[LDA] Pt4Pd4Zr (Cm, #8) (remark: doubtful: it includes the strain energy of another functional's geometry): energy of mixing ΔE_mix (reference states: ZrPt8 and ZrPd8, both in space group I4/mmm) = -20.61 meV per atom